Crystal	Case	Method	Remark	⁷¹Ga quadrupolar coupling constant C_Q [MHz]	Quadrupolar asymmetry
amorphous InGaZnO4 of low density (5.53 g/cm³)	Ga atom (neighbours O at 1.84, 1.86, 1.86 and 1.87 Å; nearest metal In at 3.01 Å; 2.39 Å from the defect) at interstitial H (charge +1; as a hydroxyl; nearest metals Ga at 2.4 Å, Ga at 2.5 Å, In at 2.7 Å, Ga at 2.8 Å and In at 3.5 Å)	DFT-r2SCAN	such values missed their lab check; a learned potential made the glass	-16.9	0.69